Simulation summary

Q: What does optB88-vdW//rev-vdW-DF2 give for the elementary step SiH4* → SiH3* + H* on O-covered Mo(110) with 10.7 preadsorbed O atoms per nm² (surface cell area 1.12 nm²) (remark: the same calculation in rev-vdW-DF2 missed its lab check on clean surfaces' barriers; an adsorbed state may be short-lived; it may split as it lands; the layer has a lower arrangement that the search missed)?
A: The reaction barrier measured from the adsorbed reactant is 0.52 eV.

Task: estimate the optB88-vdW//rev-vdW-DF2 result for the reaction RuCp2* → Ru(cyclo[CCHCHCHCH])(Cp)* + H* on Ru(10-11) (remark: the same calculation in rev-vdW-DF2 missed its lab check).
Answer: reaction barrier measured from the adsorbed reactant 0.46 eV and TS energy vs. gas-phase reactant -0.81 eV

Q: What does optB88-vdW//rev-vdW-DF2 give for the reaction MoOCl4* → MoCl4* + O* on Si-terminated tetragonal MoSi2(112) precovered with 19.4 Mo per nm² (1.24 nm² cell) (remark: the same calculation in rev-vdW-DF2 missed its lab check on clean surfaces' barriers; the surface itself rearranges; the layer rearranges into a lower form than its reference; an adsorbed state may be short-lived; it may split as it lands; the barrier may be far too high, as the path may not begin at the reactant's lowest pose; only an estimate, as no saddle converged)?
A: The reaction barrier measured from the adsorbed reactant is 0.35 eV.

Task: estimate the rev-vdW-DF2 result for the reaction NH2N* → NHN* + H* on Ir(211) (remark: this method missed its lab check).
Answer: reaction barrier measured from the adsorbed reactant 0.80 eV

Q: What does rev-vdW-DF2 give for Rh(CH2CHCH2)3(ads) → Rh(CH2CHCH2)2(CH2CHCH)(ads) + H(ads) on Rh(111) at a H precoverage of 12.7 nm⁻² (surface cell area 1.57 nm²) (remark: this method missed its lab check on clean surfaces' barriers)?
A: The reaction barrier measured from the adsorbed reactant is 0.57 eV and the transition-state energy relative to that on the clean surface, both referenced to the gas phase is 0.16 eV.

Task: estimate the rev-vdW-DF2 result for the reaction HCO* → CO* + H* on Al/Sc-terminated Al3Sc(111) (remark: this method missed its lab check).
Answer: reaction barrier measured from the adsorbed reactant 0.90 eV

Q: What does rev-vdW-DF2 give for the reaction AlH2I* → AlHI* + H* on Al/Ir-terminated IrAl(110) (remark: this method missed its lab check; a bond is so stretched that an adsorbate may be little more than its pieces)?
A: The reaction barrier measured from the adsorbed reactant is 0.10 eV.

Q: What does optB88-vdW//rev-vdW-DF2 give for the reaction Ti(N(CH3)2)2Cp(NH)* → Ti(HN(CH3)2)(N(CH3)2)CpN* on N/Ti-terminated TiN(100) (remark: the same calculation in rev-vdW-DF2 missed its lab check; a much lower path may exist)?
A: The reaction barrier measured from the adsorbed reactant is 2.11 eV.

Q: What does RPBE//rev-vdW-DF2 give for MoO(NH3)Cl3* decomposition to MoO(NH3)Cl2* + Cl* over Mo/N-terminated β-Mo2N(001)?
A: The reaction barrier measured from the adsorbed reactant is 0.56 eV.

Task: estimate the optB88-vdW//rev-vdW-DF2 result for CH2C(O)CHC(CH2)O* → CH2CCHC(CH2)O* + O* on the Ni/Si-terminated NiSi(010) surface (lattice parameters b < a < c) (remark: the same calculation in rev-vdW-DF2 missed its lab check).
Answer: reaction barrier measured from the adsorbed reactant 1.45 eV

Task: estimate the optB88-vdW//rev-vdW-DF2 result for the reaction Al(C2H5)I2* → Al(C2H5)I* + I* on Al-terminated Al3Ti(110) (remark: the same calculation in rev-vdW-DF2 missed its lab check).
Answer: reaction barrier measured from the adsorbed reactant 0.05 eV and TS energy vs. gas-phase reactant -2.01 eV

Task: estimate the r2SCAN+rVV10//rev-vdW-DF2 result for dissociation of adsorbed CH3CH2CH2 into CH3CH2CH* and H* on Si-terminated C54 TiSi2(111) (remark: the same calculation in rev-vdW-DF2 missed its lab check).
Answer: reaction barrier measured from the adsorbed reactant 0.92 eV